wurtzite AlN with substitutional Mg (2.08% of cations) and substitutional O (2.08% of anions), σ = 0, single SQS configuration, Al47MgN47O by DFT (r2SCAN) (remark: the same calculation in r2SCAN+rVV10 missed its lab check) → optical permittivity perpendicular to c 4.15, optical permittivity along c 4.34
boron-doped wurtzite Ga0.75Sc0.25N (8.33% of cation sites), σ = 0, single SQS configuration, Ga32Sc12B4N48 by hybrid DFT (HSE06) (remark: the same calculation in r2SCAN+rVV10 missed its lab check) → optical permittivity perpendicular to c 5.29, optical permittivity along c 5.45
lanthanum-doped wurtzite AlN (8.33% of cation sites) with dopants only in alternate basal planes, fully relaxed Al44La4N48 supercell by r2SCAN+rVV10 (remark: this method missed its lab check) → optical permittivity perpendicular to c 4.69, optical permittivity along c 4.77
wurtzite Al0.67Sc0.33N with Be on 4.17% of the cation sites and O on 4.17% of the anion sites, stress-free, one quasi-random Al30Sc16Be2N46O2 cell by DFT-PBEsol (remark: the same calculation in r2SCAN+rVV10 missed its lab check) → optical permittivity perpendicular to c 5.32, optical permittivity along c 5.64
Mg/W co-substituted wurtzite GaN with cation-site fractions of 25% Mg and 8.33% W, σ = 0, single SQS configuration, Ga32Mg12W4N48 by r2SCAN+rVV10 (remark: this method missed its lab check) → optical permittivity perpendicular to c 5.76, optical permittivity along c 5.95
calcium-doped wurtzite ZnO (25% of cation sites), (0001) film, -1% epitaxial strain, one Zn36Ca12O48 SQS supercell by DFT-PBEsol (remark: the same calculation in r2SCAN+rVV10 missed its lab check) → optical permittivity perpendicular to c 4.37, optical permittivity along c 4.44
gallium-doped wurtzite Al0.67Sc0.33N (16.7% of cation sites), (0001) film, +1% epitaxial strain, one Al24Sc16Ga8N48 SQS supercell by DFT-PBEsol (remark: the same calculation in r2SCAN+rVV10 missed its lab check) → optical permittivity perpendicular to c 5.63, optical permittivity along c 5.95
wurtzite ZnO with Mg on 66.7% of the cation sites, stress-free, one quasi-random Mg32Zn16O48 cell by hybrid DFT (HSE06) (remark: the same calculation in r2SCAN+rVV10 missed its lab check) → optical permittivity perpendicular to c 3.01, optical permittivity along c 3.07
neodymium-doped wurtzite AlN (33.3% of cation sites), σ = 0, single SQS configuration, Al32Nd16N48 by hybrid DFT (HSE06) (remark: the same calculation in r2SCAN+rVV10 missed its lab check) → optical permittivity perpendicular to c 5.44, optical permittivity along c 5.45
scandium-doped wurtzite GaN (41.7% of cation sites), (0001) film, -1% epitaxial strain, one Ga28Sc20N48 SQS supercell by r2SCAN+rVV10 (remark: this method missed its lab check) → optical permittivity perpendicular to c 5.79, optical permittivity along c 5.98
scandium-doped wurtzite GaN (29.2% of cation sites), σ = 0, single SQS configuration, Ga34Sc14N48 by hybrid DFT (HSE06) (remark: the same calculation in r2SCAN+rVV10 missed its lab check) → optical permittivity perpendicular to c 5.33, optical permittivity along c 5.47
wurtzite GaN with Gd on 8.33% of the cation sites, stress-free, one quasi-random Ga44Gd4N48 cell by r2SCAN+rVV10 (remark: this method missed its lab check) → optical permittivity perpendicular to c 5.65, optical permittivity along c 5.79
wurtzite GaN doped with Sc (25% of all cation sites), with the dopants filling adjacent c-planes in sequence, fully relaxed Ga36Sc12N48 supercell by hybrid DFT (HSE06) (remark: the same calculation in r2SCAN+rVV10 missed its lab check) → optical permittivity perpendicular to c 5.41, optical permittivity along c 5.35
Be/Ti co-substituted wurtzite GaN with cation-site fractions of 4.17% Be and 4.17% Ti, σ = 0, single SQS configuration, Ga44Be2Ti2N48 by r2SCAN+rVV10 (remark: this method missed its lab check) → optical permittivity perpendicular to c 5.49, optical permittivity along c 5.68
Li/P co-substituted wurtzite GaN with cation-site fractions of 12.5% Li and 12.5% P, σ = 0, single SQS configuration, Ga36Li6P6N48 by DFT (LDA) (remark: the same calculation in r2SCAN+rVV10 missed its lab check) → optical permittivity perpendicular to c 5.62, optical permittivity along c 5.82
La-doped wurtzite ZnO with La on 8.33% of cation sites and charge-compensating vacancies on 4.17% of cation sites, σ = 0, single SQS configuration, Zn42La4O48 by DFT (r2SCAN) (remark: the same calculation in r2SCAN+rVV10 missed its lab check) → optical permittivity perpendicular to c 4.21, optical permittivity along c 4.32